DFT results

EV93 predicts that ordered Sn0.0625Si0.4375Ge0.5 [Amm2, No. 38] has a theoretical widest gap near the Fermi level of 0.804 eV and a theoretical gap between filled and empty levels of 0.804 eV.
hybrid DFT (HSE06) gives BaSr2TeS2 [Cc, No. 9] a volume of 33 Å³/atom.
DFT (r2SCAN) predicts that the HfZr2MoC4(11-20) surface [R3m, No. 160] (film thickness 6.5 Å) has a surface energy of 3.1 J/m2.
DFT (LDA) predicts that a neutral Ge vacancy (VGe) (next to 1 Ge, 1 Si and 2 Sn) in SnGe5Si8 [Cm, No. 8] (supercell size: 42 atoms) (remark: doubtful) has a net spin moment of the cell of 0.492 μB and a largest spin moment on one atom of 0.074 μB.